DFT results

Q: What does r2SCAN give for CsHf₃N₁₆ScZr₈ in R3m?
A: The volume is 16.6 Å³/atom.

Task: estimate the r2SCAN result for B₃BeZr₂ in P6/mmm.
Answer: volume 11.0 Å³/atom

Task: estimate the r2SCAN result for MgPd₂ in I4/mmm.
Answer: volume 15.3 Å³/atom

Q: What does r2SCAN+rVV10 give for BrF₃In₄ in P1?
A: The volume is 23.3 Å³/atom.